DFT results

Crystal & Symmetry & Case & Method & Remark & Result \\
\hline
3C-silicon carbide & F$\bar{4}$3m & $\mathrm{Li_{Si}}$ defect, q = -1, S = 2/2, without phonon–carrier scattering, n$_{def}$ = 1×10²⁰ cm⁻³ & PBEsol (partly with r2SCAN force constants) + T-matrix and Boltzmann transport & the same calculation in r2SCAN missed its lab check on dopants that give free carriers; leaves out scattering by the defect's spin or reorientation; may not be converged in the phonon mesh; rough, as its electronic state depends on the k-points; sensitive to a small gap between the defect's levels & lattice thermal conductivity at 300 K with defect scattering from the mass difference only 389 W/(m·K) \\
alpha-gallium oxide & R$\bar{3}$c & $\mathrm{Mg_{Ga}}$ defect, q = +1, defect density 1×10²⁰ cm⁻³, without phonon-carrier scattering, orientational average & PBEsol (partly with r2SCAN force constants) + T-matrix and Boltzmann transport & the same calculation in r2SCAN missed its lab check on dopants that give free carriers; the defect's scattering is probably a little low & κ$_L$ (300 K, defect IFC perturbation only) 13.0 W/(m·K) \\